DFT results

r²SCAN+rVV10 predicts that a neutral P-on-As antisite (site 2 of 3) in Ga8P3As5 (P2) (32-atom cell, from the pure elements) (remark: doubtful: it includes the strain energy of another functional's geometry) has an E_form of -0.1 eV.
BEEF-vdW predicts that Ni_Cr in Cr₂GaN MAX phase (1 in every 16 substituted) (remark: doubtful: it includes the strain energy of another functional's geometry) has an energy of substitution of -0.4 eV.
HSE06 gives the (11-20) surface plane of Rb₂LiRhH₆ (P-3m1) (8.9 Å thick layer) a VBM depth below vacuum of 5.3 eV.
PBEsol predicts that the (010) surface plane of Ba₄TeI₄ (C2/m) (4.9 Å thick layer) has a vacuum work function of 2.3 eV.